DFT results

Task: estimate the PET-OMAD-S (machine-learned potential) result for Mg2Zn3CdSe4Te2 (P1).
Answer: bulk modulus K 50 GPa

Task: estimate the PET-OMAD-S (machine-learned potential) result for Mg2HgP2 (P3m1).
Answer: bulk modulus K 63 GPa

Task: estimate the CHGNet 0.3.0 (machine-learned potential) result for CuMnO$_6$Sr$_4$ (C2/m).
Answer: bulk modulus K 91 GPa

Q: What does PBEsol give for AlAuZr (P-6m2)?
A: The bulk modulus K is 138 GPa.

Task: estimate the PBEsol result for MoCo3Si4 (R3).
Answer: bulk modulus K 212 GPa

Task: estimate the PBEsol result for B$_4$MnZr$_2$ (Immm).
Answer: bulk modulus K 190 GPa

Q: What does PBEsol give for AcK$_2$LaS$_4$ (P2/m)?
A: The bulk modulus K is 38 GPa.

Q: What does PET-OMAD-S (machine-learned potential) give for AgPdY$_2$ (P4/mmm)?
A: The bulk modulus K is 80 GPa.

Q: What does LDA give for VMo (Pm-3m)?
A: The bulk modulus K is 257 GPa.

Q: What does PET-MAD-S 1.6 (machine-learned potential) give for In3Ga2AsSb4 (Imm2)?
A: The bulk modulus K is 47 GPa.

Q: What does PBEsol give for AgHf$_2$Ni (Fm-3m)?
A: The bulk modulus K is 148 GPa.

Q: What does PET-OMat-S (machine-learned potential) give for Be$_2$SSe (I-42d)?
A: The bulk modulus K is 83 GPa.